First-principles data

Within r2SCAN meta-GGA, CuMgP4O12 (C2/c) is found to have an electron DOS effective mass of 17 mₑ, an effective DOS Nc (T = 300 K) of 1.7e+21 per cm³, an energy separation to the next conduction band of the same spin of 0.00 eV, an energy offset to the CBM of the other spin channel of 3.76 eV, a mh of 9.3 mₑ and a mh* (DOS) of 5.7 mₑ. Na3InPu3Se8 (R-3m, no. 166) was studied in r2SCAN+rVV10, where its density of electronic states at εF equals 0.57 per eV per atom. Within HSE06 hybrid DFT, MnPdS4 (Imma, no. 74) is found to have a theoretical band gap of 0.6 eV. TlScS2 (P63/mmc, no. 194) was studied in r2SCAN meta-GGA, where its B0 equals 56 GPa. Mg4MnTe4Se (I-4) was studied in HSE06 hybrid DFT, where its theoretical smallest direct band-gap energy Eg,dir equals 3.20 eV and its theoretical electronic band gap Eg with SOC included equals 3.01 eV. CuMn(SeO4)2 (C2/m) was studied in r2SCAN+U, where its 2p orbital population per O atom (occupied states) equals 4.9 and its band center ε_2p − E_VBM of occupied O states equals -3.52 eV. YbMgNiH4 (P213, no. 198) was studied in r2SCAN meta-GGA, where its Vzz(Mg) equals 2.45 ×10²¹ V/m², its ηQ(Mg) equals 0.00, its modulus of the magnesium nuclear quadrupole coupling e²Qq/h equals 11.8 MHz, its highest-frequency Mg NQR line equals 3.54 MHz, its Vzz(Ni) equals -2.07 ×10²¹ V/m² and its ηQ(Ni) equals 0.00. Ti4Mn3Pt (Pmmm, no. 47) was studied in r2SCAN meta-GGA, where its interband imaginary permittivity ε″ at 0.5 eV equals 54, its interband imaginary permittivity ε″ at 0.75 eV equals 40, its interband imaginary permittivity ε″ at 1 eV equals 33, its interband imaginary permittivity ε″ at 1.25 eV equals 35, its interband imaginary permittivity ε″ at 1.5 eV equals 33 and its interband imaginary permittivity ε″ at 2 eV equals 24. Within r2SCAN+U, Mn2PtO6 (P321, no. 150) is found to have a ΔE_hull of 69 meV per atom, a mass per unit volume of 7.66 g/cm^3 and a ΔHf (incl. SOC) of -1.406 eV/atom. FrHgCmSe3 (Cmcm, no. 63) was studied in r2SCAN+rVV10, where its average Bader volume of Fr equals 42.0 Å³, its average Bader volume of Hg equals 24.2 Å³, its mean Bader volume per curium atom equals 20.4 Å³ and its average Bader volume of Se equals 35.9 Å³. TiSnAs (P4/nmm, no. 129) was studied in r2SCAN meta-GGA (remark: metallic, and in good metals electrons carry most of the heat), where its ratio of bulk modulus to shear modulus equals 1.63, its longitudinal sound velocity equals 4.24 km s⁻¹, its shear wave velocity equals 2.47 km s⁻¹, its average sound velocity equals 2.74 km s⁻¹, its θ_Debye equals 295 K and its glass limit of κ_lat equals 0.67 W/mK. Within r2SCAN meta-GGA, Ca3La3Au4 (Amm2, no. 38) is found to have a ρ × λ (worst axis) of 32.6 ×10⁻¹⁶ Ω m². Within r2SCAN+U+rVV10, Sn2VF8 (C2/m, no. 12) is found to have a ΔE_hull of 101 meV per atom, a mass per unit volume of 4.42 g/cm^3 and a ΔHf (incl. SOC) of -2.681 eV/atom. ScHfRhGa (P4mm) was studied in r2SCAN meta-GGA, where its λ_dip (reflectance) equals 390 nm and its R_min at the reflectivity dip equals 44 %. Within r2SCAN+U, SrCuV2O7 (Pnma) is found to have a 3d orbital population per Cu atom (occupied states) of 9.1, a band center ε_3d − E_VBM of occupied Cu states of -3.18 eV, a 3d orbital population per V atom (occupied states) of 2.9, a band center ε_3d − E_VBM of occupied V states of -3.45 eV, a 2p orbital population per O atom (occupied states) of 4.9 and a band center ε_2p − E_VBM of occupied O states of -2.59 eV. CrF6 (R-3) was studied in r2SCAN+rVV10 shifted to the HSE06 gap, where its n∞ equals 2.08, its clamped-ion dielectric permittivity ε(∞) equals 4.31, its RI at 589 nm equals 2.24, its birefringence Δn at long wavelengths equals 0.007, its birefringence Δn at 589 nm equals 0.010 and its Abbe number equals 8.2.